Calculated properties

Within r2SCAN and r2SCAN+rVV10, C₈H₆CdClN₃O₃S [No. 4] is found to have an optical dielectric constant of 2.94, an ionic contribution to the dielectric constant of 1.55, an index of refraction (n) of 1.71, a birefringence Δn of 0.210, a reflectance R (hν < Eg) of 0.069 and an electronic part of the polarisability (αel) of 24.3 Å³ per formula unit.

SrMgZn₂F₈ [No. 65] was studied in HSE06, where its optical dielectric constant equals 2.12, its index of refraction (n) equals 1.46, its birefringence Δn equals 0.040, its reflectance R (hν < Eg) equals 0.034 and its electronic part of the polarisability (αel) equals 10.1 Å³ per formula unit.

Within HSE06, SrMgCr(PO₄)₂ [No. 2] is found to have an optical dielectric constant of 2.85, an index of refraction (n) of 1.69, a birefringence Δn of 0.033, a reflectance R (hν < Eg) of 0.065 and an electronic part of the polarisability (αel) of 14.0 Å³ per formula unit.

Within r2SCAN+rVV10 and HSE06, Ba(O₂)F₃ [No. 2] is found to have an optical dielectric constant of 2.64, an ionic contribution to the dielectric constant of 5.48, an index of refraction (n) of 1.62, a birefringence Δn of 0.461, a reflectance R (hν < Eg) of 0.057 and an electronic part of the polarisability (αel) of 8.42 Å³ per formula unit.

Within HSE06, Ba₆AsP₃ [No. 146] is found to have an optical dielectric constant of 6.25, an index of refraction (n) of 2.50, a birefringence Δn of 0.135, a reflectance R (hν < Eg) of 0.184 and an electronic part of the polarisability (αel) of 62.9 Å³ per formula unit.

Co(SO4)2 [C2/m] was studied in HSE06, where its optical dielectric constant equals 4.01, its index of refraction (n) equals 2.00, its birefringence Δn equals 0.933, its reflectance R (hν < Eg) equals 0.112 and its electronic part of the polarisability (αel) equals 16.0 Å³ per formula unit.

CuSiF₆ [No. 2] was studied in r2SCAN and HSE06, where its optical dielectric constant equals 2.12, its ionic contribution to the dielectric constant equals 3.18, its index of refraction (n) equals 1.45, its birefringence Δn equals 0.047, its reflectance R (hν < Eg) equals 0.034 and its electronic part of the polarisability (αel) equals 5.65 Å³ per formula unit.

Within r2SCAN+U and HSE06, KNiAl₂(PO₄)₃·2H₂O [No. 15] is found to have an optical dielectric constant of 2.45, an ionic contribution to the dielectric constant of 4.69, an index of refraction (n) of 1.57, a birefringence Δn of 0.025, a reflectance R (hν < Eg) of 0.049 and an electronic part of the polarisability (αel) of 21.2 Å³ per formula unit.

CaMn2PN [Cmcm] was studied in HSE06, where its optical dielectric constant equals 11.3, its index of refraction (n) equals 3.36, its birefringence Δn equals 0.323, its reflectance R (hν < Eg) equals 0.293 and its electronic part of the polarisability (αel) equals 13.4 Å³ per formula unit.

olivine Mn₂GeS₄ was studied in HSE06, where its optical dielectric constant equals 5.98, its index of refraction (n) equals 2.45, its birefringence Δn equals 0.158, its reflectance R (hν < Eg) equals 0.176 and its electronic part of the polarisability (αel) equals 21.1 Å³ per formula unit.

Within HSE06, Gd₂Ge₂O₇ [No. 92] is found to have an optical dielectric constant of 3.41, an index of refraction (n) of 1.85, a birefringence Δn of 0.015, a reflectance R (hν < Eg) of 0.088 and an electronic part of the polarisability (αel) of 15.8 Å³ per formula unit. Measurements on Gd2Ge2O7 (phase not stated) find a refractive index of 1.922.

Mg₃InGaO₆ [No. 160] was studied in r2SCAN, where its optical dielectric constant equals 3.33, its ionic contribution to the dielectric constant equals 5.11, its index of refraction (n) equals 1.82, its birefringence Δn equals 0.053, its reflectance R (hν < Eg) equals 0.085 and its electronic part of the polarisability (αel) equals 13.5 Å³ per formula unit.

SrCo₂V₂O₈ [No. 110] was studied in HSE06, where its optical dielectric constant equals 4.19, its index of refraction (n) equals 2.05, its birefringence Δn equals 0.013, its reflectance R (hν < Eg) equals 0.118 and its electronic part of the polarisability (αel) equals 19.5 Å³ per formula unit.

Cu₂MgV₂O₈ [No. 14] was studied in HSE06, where its optical dielectric constant equals 4.06, its index of refraction (n) equals 2.01, its birefringence Δn equals 0.086, its reflectance R (hν < Eg) equals 0.113 and its electronic part of the polarisability (αel) equals 18.5 Å³ per formula unit.

Within r2SCAN+U and HSE06, CuMgMn₃O₈ [No. 8] is found to have an optical dielectric constant of 5.16, an ionic contribution to the dielectric constant of 6.76, an index of refraction (n) of 2.27, a birefringence Δn of 0.377, a reflectance R (hν < Eg) of 0.151 and an electronic part of the polarisability (αel) of 19.4 Å³ per formula unit.

Within HSE06, LaZnAsO [No. 166] is found to have an optical dielectric constant of 7.84, an index of refraction (n) of 2.80, a birefringence Δn of 0.175, a reflectance R (hν < Eg) of 0.224 and an electronic part of the polarisability (αel) of 12.9 Å³ per formula unit.

KEuPS₄ [No. 62] was studied in HSE06, where its optical dielectric constant equals 4.00, its index of refraction (n) equals 2.00, its birefringence Δn equals 0.152, its reflectance R (hν < Eg) equals 0.111 and its electronic part of the polarisability (αel) equals 21.0 Å³ per formula unit.

WMoSe4 [Cmm2] was studied in HSE06, where its optical dielectric constant equals 11.7, its index of refraction (n) equals 3.42, its birefringence Δn equals 1.413, its reflectance R (hν < Eg) equals 0.299 and its electronic part of the polarisability (αel) equals 23.5 Å³ per formula unit.

KNiIO₆ [No. 149] was studied in HSE06, where its optical dielectric constant equals 3.93, its index of refraction (n) equals 1.98, its birefringence Δn equals 0.600, its reflectance R (hν < Eg) equals 0.108 and its electronic part of the polarisability (αel) equals 15.2 Å³ per formula unit.

Within HSE06, GdMoO₄F [No. 14] is found to have an optical dielectric constant of 3.37, an index of refraction (n) of 1.84, a birefringence Δn of 0.045, a reflectance R (hν < Eg) of 0.087 and an electronic part of the polarisability (αel) of 10.7 Å³ per formula unit.

Within HSE06, PbC₂O₄ [No. 2] is found to have an optical dielectric constant of 3.39, an index of refraction (n) of 1.84, a birefringence Δn of 0.204, a reflectance R (hν < Eg) of 0.088 and an electronic part of the polarisability (αel) of 9.49 Å³ per formula unit.

Within HSE06, BaFe(BO₃)₂ [No. 2] is found to have an optical dielectric constant of 5.31, an index of refraction (n) of 2.31, a birefringence Δn of 0.947, a reflectance R (hν < Eg) of 0.156 and an electronic part of the polarisability (αel) of 17.1 Å³ per formula unit.

BaLaMgRuO₆ [No. 82] was studied in HSE06, where its optical dielectric constant equals 5.01, its index of refraction (n) equals 2.24, its birefringence Δn equals 0.022, its reflectance R (hν < Eg) equals 0.146 and its electronic part of the polarisability (αel) equals 17.3 Å³ per formula unit.

Ba(BF₄)(PF₆) [No. 189] was studied in HSE06, where its optical dielectric constant equals 1.82, its index of refraction (n) equals 1.35, its birefringence Δn equals 0.003, its reflectance R (hν < Eg) equals 0.022 and its electronic part of the polarisability (αel) equals 9.89 Å³ per formula unit.